Calculated properties

monoclinic Sc6GeAs3P2 (No. 12); DFT-r2SCAN; Sc–P nearest-neighbor distance: 2.66 Å; Sc–As nearest-neighbor distance: 2.69 Å; Sc–Ge nearest-neighbor distance: 2.74 Å
hexagonal LaZnGa (No. 186); DFT-r2SCAN; Zn–Ga nearest-neighbor distance: 2.66 Å; La–Ga nearest-neighbor distance: 3.12 Å